Simulation summary

[HSE06] CeNiCd [P-62m]: electronic density of states near the Fermi level (within about 0.2 eV) = 0.826 states/eV per atom
[rMS-RPBEl] Ti2Ag3 [I4/mmm]: electronic density of states near the Fermi level (within about 0.2 eV) = 0.651 states/eV per atom, spin polarization around the Fermi energy = 3.69 %, maximum local spin moment = 0.816 μ_B
[LDA (VWN)] TlHgBr3 [Pm-3m]: electronic density of states near the Fermi level (within about 0.2 eV) = 0.175 states/eV per atom
[AM05] NbPt6Sn [P4/mmm]: electronic density of states near the Fermi level (within about 0.2 eV) = 0.652 states/eV per atom
[rMS-RPBEl] Sc2Mn2CSi2 [C2/m], ferromagnetic: electronic density of states near the Fermi level (within about 0.2 eV) = 0.520 states/eV per atom, spin polarization around the Fermi energy = 20.70 %, maximum local spin moment = 1.361 μ_B
[LDA] Sc4BiTeSeS [P2/m]: electronic density of states near the Fermi level (within about 0.2 eV) = 0.516 states/eV per atom
[PBEsol] NbW6Al [P4/mmm], +1.6% biaxial strain in the (001) plane: electronic density of states near the Fermi level (within about 0.2 eV) = 0.776 states/eV per atom, ΔE vs. the undeformed cell = 8.591 meV atom⁻¹, ⟨σ_∥⟩ (tension positive) = 5.581 GPa
[optB88-vdW] Nb5Te4 [I4/m]: electronic density of states near the Fermi level (within about 0.2 eV) = 0.633 states/eV per atom
[HSE06] NiAuPd3Al [P-6m2]: electronic density of states near the Fermi level (within about 0.2 eV) = 0.266 states/eV per atom
[r²SCAN] MgRh5P [P4/mmm]: electronic density of states near the Fermi level (within about 0.2 eV) = 0.702 states/eV per atom
[rSCAN] Zr2S3 [C2/m], uniaxial [100] strain of -0.75%: electronic density of states near the Fermi level (within about 0.2 eV) = 0.462 states/eV per atom
[HSE06] Pb2ZnTe3 [Immm]: electronic density of states near the Fermi level (within about 0.2 eV) = 0.037 states/eV per atom
[LDA] ordered Hf0.5Ti0.5Se2 [C2/m]: electronic density of states near the Fermi level (within about 0.2 eV) = 0.220 states/eV per atom
[HSE12s] TaZnAl2 [P4/mmm]: electronic density of states near the Fermi level (within about 0.2 eV) = 0.371 states/eV per atom, average electron speed at the Fermi level = 6.989 10⁵ m/s, Voigt–Reuss–Hill shear modulus = 85.83 GPa, modulus of elasticity (Hill average) = 212.7 GPa, relative energy E_rel (reference: I4/mmm structure) = 29.29 meV atom⁻¹, Poisson's ratio (Hill) = 0.239
[r²SCAN] CoPdSi4 [P4/mmm]: electronic density of states near the Fermi level (within about 0.2 eV) = 0.205 states/eV per atom
[mBEEF] HfTi2N [Cmmm]: electronic density of states near the Fermi level (within about 0.2 eV) = 0.402 states/eV per atom, average electron speed at the Fermi level = 3.844 10⁵ m/s
[PBEsol] Mo4GaPbC2 [P-6m2]: electronic density of states near the Fermi level (within about 0.2 eV) = 0.615 states/eV per atom
[SCAN+rVV10] Co2Ag3Ir3 [Amm2]: electronic density of states near the Fermi level (within about 0.2 eV) = 0.931 states/eV per atom, spin polarization around the Fermi energy = -1.02 %, maximum local spin moment = 2.029 μ_B
[PBEsol] Au3Cu [Pm-3m], biaxial ε_∥ = -2%, (110) plane (remark: doubtful): electronic density of states near the Fermi level (within about 0.2 eV) = 0.289 states/eV per atom, average electron speed at the Fermi level = 8.640 10⁵ m/s
[HSE12] SrCu2Ga2 [P4/nmm]: electronic density of states near the Fermi level (within about 0.2 eV) = 0.357 states/eV per atom
[vdW-DF] ordered Tl2Se2.5Te0.5 [I4/m], external pressure of 1 GPa: electronic density of states near the Fermi level (within about 0.2 eV) = 0.533 states/eV per atom
[MS1] Ir6Pt [C2/m]: electronic density of states near the Fermi level (within about 0.2 eV) = 0.886 states/eV per atom
[HISS] CaCo2Sn2 [I4/mmm]: electronic density of states near the Fermi level (within about 0.2 eV) = 0.225 states/eV per atom
[PBEsol] Cu5Al3 [P3m1] (remark: doubtful): electronic density of states near the Fermi level (within about 0.2 eV) = 0.339 states/eV per atom